Computed values

A Zn atom occupying an In lattice site (Zn_In) (next to 1 In and 3 Te) in rhombohedral In2TeSe [R3m] (12.5% Zn-doped, at a (0001) biaxial strain of -4.5% (ordered structure's axes)) was studied in PBE+D3(BJ) (remark: doubtful), where its net magnetic moment of the simulation cell (spin only) equals 0.329 μB and its maximum local spin moment equals 0.049 μB.
A Ti atom occupying a Bi lattice site (Ti_Bi) in a sheet of bismuth bromide (doped with 12.5% titanium) was studied in GGA-PBE, where its net magnetic moment of the simulation cell (spin only) equals 1 μB and its maximum local spin moment equals 0.771 μB.
A Hf atom occupying a Ti lattice site (Hf_Ti) in cubic TiTaNi4 [F-43m] (1 of 4 replaced) was studied in GGA-PBE (remark: doubtful), where its net magnetic moment of the simulation cell (spin only) equals 2.429 μB.
A Ga atom occupying a Si lattice site (Ga_Si) in β-yttrium disilicate [C2/m] (1 of 6 replaced) was studied in GGA-PBEsol, where its net magnetic moment of the simulation cell (spin only) equals 0.999 μB and its maximum local spin moment equals 0.293 μB.
Within GGA-PBEsol, Cl substituting for Se (site 1 of 2) in Cd3SeTe2 [P3m1] (1 in 6) (remark: doubtful: the moment doesn't fit the electron count, so bands are partly filled on this k-mesh) is found to have a net magnetic moment of the simulation cell (spin only) of 0.545 μB and a maximum local spin moment of 0.031 μB.
Within vdW-DF2, a Nb atom occupying a Sn lattice site (Nb_Sn) (site 1 of 4) in monoclinic Sn4S5Se3 [Pm] (doped with 12.5% niobium) (remark: doubtful: the moment doesn't fit the electron count, so bands are partly filled on this k-mesh) is found to have a net magnetic moment of the simulation cell (spin only) of 0.555 μB and a maximum local spin moment of 0.234 μB.
A neutral Se antisite on the Ga site (Se_Ga) (next to 1 Al, 2 S and 1 Se) in a sheet of AlGa5Se3S3 (36 atoms/cell) was studied in r²SCAN, where its net magnetic moment of the simulation cell (spin only) equals 1 μB and its maximum local spin moment equals 0.142 μB.
Within vdW-DF-cx, a neutral Zn vacancy in Cd3ZnSSe3 [R3m] (32-atom cell) (remark: doubtful: the moment doesn't fit the electron count, so bands are partly filled on this k-mesh) is found to have a net magnetic moment of the simulation cell (spin only) of 0.615 μB and a maximum local spin moment of 0.096 μB.